Within HSE06 hybrid DFT, NbPd<sub>8</sub> (space group I4/mmm) is found to have a DOS near E<sub>F</sub> (about ±0.2 eV) of 0.410 states/eV per atom. Within DFT (PBEsol), a (001) slab of SrP<sub>2</sub> (space group P2<sub>1</sub>/c) (8.9 Å thick film) is found to have a mean nearest-neighbour (NN) spacing of 2.448 angstrom, a slab thickness between the outermost nuclei of 7.990 angstrom and a minimum distance between any two atoms of 2.085 angstrom. Within PET-OMat-S (machine-learned potential), a neutral H interstitial in Sr5Tl3 (space group Fmmm) (32-atom cell, Sr-rich) is found to have an E<sub>f</sub> of -0.73 eV. Within SevenNet-0 (machine-learned potential), a 2D form of GeTiSe<sub>3</sub> (space group R-3) (layer number N = 1) (remark: doubtful: it includes the strain energy of another functional's geometry) is found to have a formation enthalpy of -0.72 eV atom⁻¹. Within r²SCAN+rVV10, a Mn-for-Sc substitution (Mn<sub>Sc</sub>) in B1 scandium monosulfide (substitution level 1/16) is found to have a substitution energy of 2.17 eV. CoCu<sub>8</sub> (space group I4/mmm) was studied in PBEsol+DMFT, where its maximum long-time d-shell magnetic moment in the paramagnetic phase equals 1.124 Bohr magnetons, its max. d-shell μ<sub>inst</sub> equals 1.625 Bohr magnetons and its ratio of the quasiparticle effective mass to the band mass equals 2.562. Within DFT (PBEsol), a neutral Rh vacancy (V<sub>Rh</sub>) in MgRh<sub>2</sub>Si (space group Fm-3m) (32-atom supercell, referenced to the pure elements) is found to have an E<sub>f</sub> of 1.32 eV. Within DFT (PBEsol), a neutral Na vacancy (V<sub>Na</sub>) in NaTl<sub>3</sub>Br<sub>4</sub> (space group Cmmm) (32-atom supercell, referenced to the pure elements) is found to have an E<sub>f</sub> of 3.00 eV. Within DFT (PBEsol), a (110) slab of Mn<sub>3</sub>FeNi<sub>2</sub> (space group P4/mmm) (8.1 Å thick film) (remark: doubtful) is found to have a work function φ of 4.72 eV. Zr<sub>6</sub>N<sub>6</sub>Te<sub>2</sub>S (space group P-31m) was studied in r2SCAN meta-GGA, where its theoretical density equals 6.309 g cm⁻³, its mean nearest-neighbour (NN) spacing equals 2.324 angstrom, its a-axis lattice constant equals 6.371 angstrom, its cell parameter along the c axis equals 6.878 angstrom, its mean Te–neighbor distance (18 nearest neighbors) equals 3.346 angstrom and its mean S–neighbor distance (18 nearest neighbors) equals 3.336 angstrom. The (0001) surface of MnPt2Sn4 (space group R-3m) (9.1 Å film) was studied in r2SCAN meta-GGA, where its mean nearest-neighbour (NN) spacing equals 2.684 angstrom, its slab thickness between the outermost nuclei equals 7.147 angstrom and its minimum distance between any two atoms equals 2.608 angstrom. Within r2SCAN meta-GGA, a neutral Zn-on-Pt antisite in PtAu2Zn (space group P4/mmm) (32-atom cell) is found to have a DOS near E<sub>F</sub> (about ±0.4 eV) of 0.230 states/eV per atom. Within r²SCAN+rVV10+SOC, Mo<sub>4</sub>S<sub>2</sub>TeSe<sub>5</sub> (space group Pm) is found to have a formation enthalpy of -0.76 eV atom⁻¹. Within r2SCAN meta-GGA, the (110) surface of TaCo2In (space group Fm-3m) (8.6 Å film) is found to have a magnetic moment of 0.39 μ_B/atom. A Br-for-S substitution (Br<sub>S</sub>) (2-fold site) in SbAsS<sub>3</sub> (space group Pnma) (substitution level 1/24) was studied in HSE06+D3(BJ), where its calculated largest spacing between adjacent energy levels near the Fermi level equals 1.163 eV and its calculated energy of the lowest unoccupied state relative to the highest occupied state equals 0.000 eV. Experimentally, SbAsS3 (amorphous) has an optical gap of 1.93 eV (film, 298 K, indirect allowed Tauc fit, as-prepared, optical transmission). A Rh-for-Pt substitution (Rh<sub>Pt</sub>) (site 1 of 2) in TiPt<sub>3</sub>Te<sub>8</sub> (space group P-3m1) (substitution level 1/12) was studied in PET-OMAD-S (machine-learned potential) (remark: doubtful: it includes the strain energy of another functional's geometry), where its substitution energy equals -0.10 eV. Within r2SCAN meta-GGA, MgAl<sub>2</sub>Se<sub>4</sub> (space group I-42m) is found to have a formation enthalpy of -1.15 eV atom⁻¹. Within HSE06 hybrid DFT, a neutral Se vacancy (site 1 of 2) in CsRbLi2Se2 (space group P4mm) (48-atom cell) is found to have a calculated largest spacing between adjacent energy levels near the Fermi level of 2.143 eV and a calculated energy of the lowest unoccupied state relative to the highest occupied state of 1.294 eV. Within PET-MAD-S 1.6 (machine-learned potential), Cl substituting for I (site 3 of 6) in ReI3 (space group P21/m) (1 in 18) (remark: doubtful: it includes the strain energy of another functional's geometry) is found to have a substitution energy of -0.86 eV. Within DFT-LDA, a neutral Cs vacancy (V<sub>Cs</sub>) in CsCu<sub>4</sub>S<sub>3</sub> (space group P4/mmm) (32-atom supercell) is found to have a DOS near E<sub>F</sub> (about ±0.4 eV) of 0.548 states/eV per atom. Within SevenNet-0 (machine-learned potential), a neutral Fe antisite on the Pd site (FePd) (site 4 of 5) in NbFePd14 (space group P4/mmm) (32-atom host supercell, chemical potentials taken from the elemental phases) is found to have an E<sub>f</sub> of 0.26 eV. Within HSE06 hybrid DFT, YCuO<sub>3</sub> (space group Pbcm) is found to have an a-axis lattice constant of 3.753 angstrom, a lattice parameter b of 12.20 angstrom, a cell parameter along the c axis of 5.256 angstrom, a theoretical density of 5.534 g cm⁻³, a mean nearest-neighbour (NN) spacing of 1.904 angstrom and a minimum distance between any two atoms of 1.792 angstrom. Within vdW-DF, a Zn-for-Si substitution (Zn<sub>Si</sub>) in Mg<sub>2</sub>SiO<sub>4</sub> (magnesium orthosilicate) (space group P-3m1) (substitution level 1/6) is found to have a calculated largest spacing between adjacent energy levels near the Fermi level of 4.506 eV and a calculated energy of the lowest unoccupied state relative to the highest occupied state of 0.404 eV. In experiments on undoped Mg2SiO4 (forsterite, Pnma), the band gap is 8.4 eV (single crystal). Within DFT (PBEsol), a (100) slab of ScCo<sub>4</sub>Sn<sub>2</sub>Ge<sub>4</sub> (space group I-42m) (9.7 Å thick film) is found to have a calculated E<sub>gap</sub> of 0.00 eV. Within DFT (PBEsol), a neutral Ba vacancy (V<sub>Ba</sub>) (next to 2 Ag and 10 Zn) in Ba<sub>2</sub>AgZn<sub>3</sub> (space group Fmmm) (24-atom supercell) is found to have a DOS near E<sub>F</sub> (about ±0.4 eV) of 0.701 states/eV per atom. Within HISS+SOC, a (100) film of Ta2WMo6 (about 12 Å thick (on the ordered crystal's own axes), with Co for the outermost Mo) is found to have a calculated E<sub>gap</sub> of 0.00 eV. Within r2SCAN meta-GGA, a Na-for-Sn substitution (Na<sub>Sn</sub>) in IrSn (space group P-3m1) (substitution level 1/18) is found to have an a-axis lattice constant of 3.986 angstrom, a cell parameter along the c axis of 5.652 angstrom, a ⟨d⟩ from the doped site to its 6 NNs of 2.861 angstrom and a volume change per atom of 0.166 %. An Ag-for-Ni substitution (Ag<sub>Ni</sub>) in Zr<sub>2</sub>Ir<sub>2</sub>CoNiAl<sub>2</sub> (space group P-4m2) (substitution level 1/4) was studied in r2SCAN meta-GGA, where its a-axis lattice constant equals 4.423 angstrom, its cell parameter along the c axis equals 6.278 angstrom, its ⟨d⟩ from the doped site to its 8 NNs equals 2.770 angstrom and its volume change per atom equals 1.480 %. Within MACE-MPA-0 (machine-learned potential), a Nb-for-Co substitution (Nb<sub>Co</sub>) in C15 TaCo<sub>2</sub> (space group Fd-3m) (substitution level 1/16) is found to have a substitution energy of 0.67 eV. Within r2SCAN meta-GGA, a (11-20) slab of ordered Zr<sub>0.5</sub>Ti<sub>0.5</sub>B<sub>2</sub> (space group P6/mmm) (6.2 Å thick film) is found to have a mean nearest-neighbour (NN) spacing of 1.961 angstrom, a slab thickness between the outermost nuclei of 4.931 angstrom and a minimum distance between any two atoms of 1.718 angstrom. LaPt4Al3 (space group R-3m) was studied in optB86b-vdW, where its DOS near E<sub>F</sub> (about ±0.4 eV) equals 0.306 states/eV per atom. The (11-20) surface of Y2ScAlO6 (space group R-3) (10.9 Å film) was studied in N12 (remark: doubtful: it includes the strain energy of another functional's geometry), where its surface energy σ equals 1.16 J m⁻².